Calculated properties

When BaSrPdGa [R3m, rhombohedral] is calculated with HSEsol, the volume is 36 Å³ per atom. When Na2Mg2PSb [P4mm, tetragonal] is calculated with PET-OMat-S (machine-learned potential), the shear modulus (Hill average) is 18.46 GPa, the Young's modulus (Hill average) is 46.22 GPa, the elastic constant C11 is 69.68 GPa, the elastic constant C12 is 6.04 GPa, the elastic constant C13 is 17.43 GPa and the elastic constant C33 is 58.51 GPa.